{"compound": "HCN(ads) → CH(ads) + N(ads) on Al-terminated Ni₂Al₃(101̄1)", "method": "harmonic transition-state theory on RPBE//rev-vdW-DF2", "log10 of the forward rate constant in s⁻¹ (200 °C)": -0.8, "log10 of the forward rate constant in s⁻¹ (300 °C)": 1.7, "log10 of the forward rate constant in s⁻¹ (400 °C)": 3.4, "log10 of the backward rate constant in s⁻¹ (300 °C, per site at unit coverages)": -15.6, "log10 of the reaction probability per collision from the gas (300 °C)": -0.7}